Calculated properties

At the BEEF-vdW level, the Ga1 Hf2 Nb1 (110) surface (P4/mmm) (film thickness 9.7 Å) shows a D(E) averaged from about 0.2 eV below to about 0.2 eV above E_F of 1.208 states/eV per atom.
At the vdW-DF2 level, Fe1 Rh1 Ti4 (P4/mmm) shows a D(E) averaged from about 0.2 eV below to about 0.2 eV above E_F of 0.818 states/eV per atom.
According to DFT-r2SCAN, the (311) surface of L12 TiPt3 (Pm-3m) (4.7 Å film) has a D(E) averaged from about 0.2 eV below to about 0.2 eV above E_F of 0.585 states/eV per atom.
According to HISS, a (110) film of HfTiMoNi (about 9 Å thick) has a D(E) averaged from about 0.2 eV below to about 0.2 eV above E_F of 0.490 states/eV per atom.
At the DFT-HSE06 level, the In2 Mg1 (001) surface (C2/c) (film thickness 13.7 Å) shows a D(E) averaged from about 0.2 eV below to about 0.2 eV above E_F of 0.380 states/eV per atom.
At the TM level, the C1 N4 Sc5 (001) surface (I4/m) (film thickness 9.0 Å) shows a D(E) averaged from about 0.2 eV below to about 0.2 eV above E_F of 0.415 states/eV per atom.
According to DFT (LDA), the Bi1 In1 Sn1 (110) surface (F4̄3m) (film thickness 5.2 Å) has a D(E) averaged from about 0.2 eV below to about 0.2 eV above E_F of 0.367 states/eV per atom.
At the BEEF-vdW level, ZrTi2Fe3 (P4/mmm) shows a D(E) averaged from about 0.2 eV below to about 0.2 eV above E_F of 0.427 states/eV per atom.
According to rev-vdW-DF2, the La1 S2 Y1 (112̄0) surface (R3̄m) (film thickness 7.9 Å) has a D(E) averaged from about 0.2 eV below to about 0.2 eV above E_F of 0.738 states/eV per atom.
At the HSE03+SOC level, the Ag1 In1 La1 Mg1 (110) surface (F4̄3m) (film thickness 10.3 Å) (remark: doubtful) shows a D(E) averaged from about 0.2 eV below to about 0.2 eV above E_F of 0.537 states/eV per atom.
According to r2SCAN+rVV10+SOC, the Au5 Pd7 (100) surface (C2/m) (film thickness 19.2 Å) has a D(E) averaged from about 0.2 eV below to about 0.2 eV above E_F of 1.158 states/eV per atom.
At the MVS level, the Al3 Cu1 Ru1 (110) surface (I4mm) (film thickness 8.8 Å) (remark: doubtful) shows a D(E) averaged from about 0.2 eV below to about 0.2 eV above E_F of 0.344 states/eV per atom.
At the HISS level, the La1 Si2 Sr1 Zn2 (112̄0) surface (P3̄m1) (film thickness 8.4 Å) shows a D(E) averaged from about 0.2 eV below to about 0.2 eV above E_F of 0.319 states/eV per atom.
According to DFT-PBEsol, Ba1 Bi3 Ti1 (P6₃/mmc) has a D(E) averaged from about 0.2 eV below to about 0.2 eV above E_F of 0.612 states/eV per atom, a Voigt–Reuss–Hill shear modulus of 12.75 GPa, an aggregate Young's modulus Y (VRH) of 35.04 GPa, a C11 of 61.18 GPa, a C12 of 41.75 GPa and a C13 of 37.16 GPa.
According to DFT-HSE06, a (10-11) film of Nb6Ni7 (about 8 Å thick, with Ta for the outermost Nb) has a D(E) averaged from about 0.2 eV below to about 0.2 eV above E_F of 0.734 states/eV per atom.
According to DFT-HSE06, the (10-10) surface of Sr2Zn6Ga3 (P-62m) (20.0 Å film) has a D(E) averaged from about 0.2 eV below to about 0.2 eV above E_F of 0.329 states/eV per atom.
At the DFT-PBEsol level, the Nb1 Pd1 Zn2 (110) surface (P4/mmm) (film thickness 6.1 Å) (remark: doubtful) shows a D(E) averaged from about 0.2 eV below to about 0.2 eV above E_F of 0.792 states/eV per atom.
According to DFT-PBEsol, Co1 Ga3 La3 Sn2 (P6̄2m) has a D(E) averaged from about 0.2 eV below to about 0.2 eV above E_F of 0.521 states/eV per atom, a Voigt–Reuss–Hill shear modulus of 36.57 GPa, an aggregate Young's modulus Y (VRH) of 93.08 GPa, a C11 of 95.81 GPa, a C12 of 49.62 GPa and a C13 of 50.45 GPa.
According to DFT-r2SCAN, Fe1 Ge1 Ta1 (P6̄2m) has a D(E) averaged from about 0.2 eV below to about 0.2 eV above E_F of 0.710 states/eV per atom, a Voigt–Reuss–Hill shear modulus of 106.3 GPa, an aggregate Young's modulus Y (VRH) of 277.3 GPa, a C11 of 362.2 GPa, a C12 of 161.3 GPa and a C13 of 181.9 GPa.
According to DFT-PBEsol, a film with its surfaces parallel to the (101̄1) planes of Mo2 Ta2 W3 (around 11 Å in thickness, indices relative to the ordered structure's axes, outermost Ta exchanged for Nb) has a D(E) averaged from about 0.2 eV below to about 0.2 eV above E_F of 0.740 states/eV per atom.
According to HISS, the Nb1 Sb1 Si1 (101) surface (P4/nmm) (film thickness 6.6 Å) has a D(E) averaged from about 0.2 eV below to about 0.2 eV above E_F of 0.546 states/eV per atom.
According to BLYP, Ge1 Ru1 Si1 (P4/nmm) has a D(E) averaged from about 0.2 eV below to about 0.2 eV above E_F of 0.304 states/eV per atom, a Voigt–Reuss–Hill shear modulus of 61.90 GPa, an aggregate Young's modulus Y (VRH) of 156.7 GPa, a C11 of 181.1 GPa, a C12 of 94.61 GPa and a C13 of 50.67 GPa.
At the DFT-PBEsol level, the (100) surface of HfCo2Al5 (I4/mmm) (7.9 Å film) shows a D(E) averaged from about 0.2 eV below to about 0.2 eV above E_F of 0.733 states/eV per atom.
At the DFT-PBEsol level, the Au2 Bi1 Cu2 Sn3 (112̄0) surface (P3m1) (film thickness 10.7 Å) shows a D(E) averaged from about 0.2 eV below to about 0.2 eV above E_F of 0.474 states/eV per atom.